First-principles data

[PBE+U] GdFe4Al (space group P6/mmm): formation energy per atom = -0.20 eV per atom